First-principles data

| Crystal | Case | Method | Remark | Result |
|---|---|---|---|---|
| wurtzite AlN containing 4.17 at.% antimony relative to total cations | stress-free, one quasi-random Al46Sb2N48 cell, lowest unconstrained path found for polarization reversal in 48 formula units | HSE06 on r²SCAN+rVV10 geometries | the saddle is unconfirmed | calculated bandgap (at the transition state) 2.72 eV |
| bilayer of HfSSe (S-Hf-Se from the bottom) on HfSSe (Se-Hf-S from the bottom) with its upper layer shifted 5/12 of the cell's long diagonal from AcB BaC stacking | sites lettered from the bottom, anions in capitals, AcB CbA is at 1/3 | r²SCAN+rVV10 | not checked against measurements | energy relative to AcB CbA stacking 3.78 meV per unit cell; van der Waals gap (distance between facing atomic planes) 3.174 Å |